First-principles data

* PbP (C2/m): rVV10 N(E) within ~0.4 eV of E$_F$ 0.420 states/eV per atom
* InGa7P5As3 (Cm), +2% uniaxial strain along [010], other dimensions held: GFN1-xTB (tight binding) energy relative to the unstrained structure 3.240 meV/atom, longitudinal stress in uniaxial tension (+) or compression (−) 2.207 GPa
* ordered In$_{0.5}$Ga$_{0.5}$S$_{0.5}$Se$_{0.5}$, two-dimensional (2D) nanosheet, -0.5% biaxial strain in its plane: DFT (PBEsol) (remark: doubtful) ionization energy 5.70 eV
* ordered GeS$_{0.25}$Se$_{0.25}$Te$_{0.5}$ (Pm): DFT-LDA (remark: doubtful: the gap is so narrow that the bands may be inverted) conduction-band effective mass 0.31 m_e
* CsYF$_4$ (R-3m): PET-MAD-S 1.6+D3(BJ) (machine-learned potential) stiffness matrix element C44 26.57 GPa, Poisson's ratio (Hill) 0.307, polycrystalline longitudinal sound velocity 4.483 km/s, aggregate shear-wave velocity V$_S$ 2.365 km/s, Debye temperature Θ$_D$ from the average sound velocity 299.4 K
* NbVN$_2$ (Pmma): DFT (PBEsol) (remark: doubtful) ΔE vs. P-6m2 order -18.10 meV/atom
* TiS2 (P-3m1), -2.4% uniaxial strain along [1-100]: GFN1-xTB (tight binding) (remark: doubtful: it relaxed to a cell whose proportions differ from the given one's by over 8%) calculated band-gap energy 0.00 eV [measured: unstrained TiS2 (C6 (CdI2 type), P-3m1): optical gap 0.7 eV (298 K, near-stoichiometric, slightly Ti-rich)]
* silicon(IV) oxide (Pccn), +2% biaxial strain in the (100) plane: Vashishta (force field) energy relative to the unstrained structure 2.647 meV/atom, mean in-plane stress (negative in compression) 1.546 GPa
* Sn$_3$CGe$_2$ (Cm): vdW-DF-cx N(E) within ~0.4 eV of E$_F$ 0.174 states/eV per atom
* Ga$_2$ScAlO$_6$ (R-3): DFT (PBEsol) static dielectric constant 16.6
* ScTaCdAs (Pmmn), on the lattice of ScTaZnAs: r2SCAN meta-GGA N(E) within ~0.2 eV of E$_F$ 0.483 states/eV per atom
* ordered W$_{0.5}$Mo$_{0.5}$O$_3$ (Pmm2), +2.4% biaxial strain in the (001) plane: DFT (PBE) calculated band-gap energy 0.16 eV
* Pt$_3$PdGeSi$_3$ (Pm): r2SCAN meta-GGA N(E) within ~0.2 eV of E$_F$ 0.230 states/eV per atom
* germanium monophosphide, two-dimensional (2D) nanosheet, +2.25% biaxial strain in its plane: r2SCAN+D3(BJ) ionization energy 5.88 eV
* molybdenum: DFT (PBE) incompressibility 259 GPa [measured: bulk modulus 261 GPa (bcc)]
* GdNi$_4$As$_{12}$ (Im-3): PBE+U unit cell dimension a 8.499 Å
* HgZn$_2$SeTe$_2$ (P3m1): r2SCAN meta-GGA E$_f$ -0.48 eV/atom
* ordered Ba$_{0.5}$Sr$_{0.5}$HfO$_3$ (P4/mmm): DFT (PBE) (remark: doubtful: it includes the strain energy of another functional's geometry) E$_f$ -3.29 eV/atom
* ordered CdS$_{0.25}$Se$_{0.25}$Te$_{0.5}$ (P3m1), -1.5% biaxial strain in the (0001) plane: DFT (PBE) energy relative to the unstrained structure 3.460 meV/atom, mean in-plane stress (negative in compression) -1.105 GPa
* In3ScO6 (R3), -1% biaxial strain in the (0001) plane: DFT (PBEsol) calculated band-gap energy 1.95 eV
* ordered W$_{0.5}$Mo$_{0.5}$SSe (P3m1), +1.5% biaxial strain in the (0001) plane: PBE+D3(BJ) unit cell dimension a 3.261 Å, c-axis lattice parameter 12.36 Å, crystal density 7.322 g cm⁻³, average distance from each atom to its closest neighbor 2.458 Å, smallest first-neighbour distance of selenium 2.530 Å, distance from Se to its farthest first-shell neighbor 2.538 Å
* L10 CoNi, at 10 GPa: r2SCAN meta-GGA (remark: without LO-TO splitting) highest-frequency Γ mode without LO–TO splitting 301 cm⁻¹
* Ti$_2$TaAlC$_2$ (P6$_3$/mmc): DFT (PBEsol) mean atomic volume 12.7 A^3/atom
* Ba$_2$NbSnO$_6$ (P4/mmm), +0.8% biaxial strain in the (110) plane: PET-OMat-S (machine-learned potential) mean atomic volume 15.0 A^3/atom
* ThNi$_2$Si$_2$ (I4/mmm): DFT (PBEsol) (remark: without LO-TO splitting) highest-frequency Γ mode without LO–TO splitting 371 cm⁻¹
* HfSn$_3$O$_8$ (Cmmm): r2SCAN meta-GGA calculated band-gap energy 2.65 eV
* inverse spinel magnesium gallium oxide (Imma): MACE-MPA-0+D3(BJ) (machine-learned potential) mean atomic volume 10.3 A^3/atom
* Pt$_3$Ni$_3$Sb$_2$ (P-4m2): PET-OMat-S (machine-learned potential) lowest optical phonon frequency at Γ (imaginary shown as negative) 39.77 cm⁻¹
* TlGaSeTe (P-6m2): PET-MAD-S 1.6+D3(BJ) (machine-learned potential) lowest optical phonon frequency at Γ (imaginary shown as negative) 15.56 cm⁻¹
* Cd$_3$B$_2$Ge$_3$C$_2$ (P-6m2), at 3 GPa: SCAN N(E) within ~0.2 eV of E$_F$ 0.311 states/eV per atom
* Sn2WSiO8 (R3m), at 2 GPa: r2SCAN meta-GGA relative change in volume ΔV/V$_0$ -2.873 %
* PbSnSSe (Amm2), -1% uniaxial strain along [100]: rev-vdW-DF2 (remark: doubtful) conduction-band effective mass 0.21 m_e